PdTa (P4/nmm), +3% biaxial strain in the (001) plane
functional: DFT (r2SCAN)
volume: 16.9 Å³ per atom